Computed values

compound, symmetry, case, theory, result
layered hexagonal MgMoN2, -, "under uniaxial strain of +2% in the [0001] direction, other dimensions fixed", AM05, wavenumber of the lowest-lying optical phonon at the Brillouin zone centre (negative if imaginary) 114.9 cm⁻¹; average high-frequency dielectric constant 11.28; mean long-wavelength refractive index 3.358
Cd3Mg2SSe4, R3m, -, SevenNet-l3i5 (machine-learned potential), wavenumber of the lowest-lying optical phonon at the Brillouin zone centre (negative if imaginary) 27.85 cm⁻¹